Computed values

Formula	Symmetry	System	Theory	Formation energy [eV]
NbW2MoSe8	Pmm2	neutral Se vacancy (next to 1 Mo and 2 W), 24-atom cell, from the pure elements	r2SCAN+rVV10	3.5